[rev-vdW-DF2] bare Ru(0001) surface, band of the skeletal bend at CH bonded to two C and Ru (mixed with the skeletal bend at Ru bonded to five C and three Ru; bend of CH bonded to two C and Ru; the highest in wavenumber of 3 such; 2 modes per cell) at the reacting site after the step RuCp2 → Ru(C5H5)* + C5H5*, 1.0 nm² surface cell (remark: not checked against measurements; the product may have lower forms): surface-normal component of the infrared intensity per cell = 0.2 km/mol
[rev-vdW-DF2] β-Si3N4(0001) with 6.0 NH2 and 6.0 NH per nm², band of the bend of NH bonded to two Si (the higher in wavenumber of 2 such; one mode per cell) at the reacting site before the step N-H* + Ru(EtCp)(dmpd) → N-Ru(EtCp)* + Hdmpd (dmpd = 2,4-dimethylpentadienyl), 1.5 nm² cell (remark: not checked against measurements): surface-normal component of the infrared intensity per cell = 8.4 km/mol